At the DFT-r2SCAN level, ThGeO4 [I41/amd] shows an arithmetic mean of the Voigt and Reuss shear moduli of 56.18 GPa, a modulus of elasticity (Hill average) of 151.7 GPa, a C11 of 294.4 GPa, a C12 of 60.47 GPa, a C13 of 120.6 GPa and a C33 of 348.2 GPa.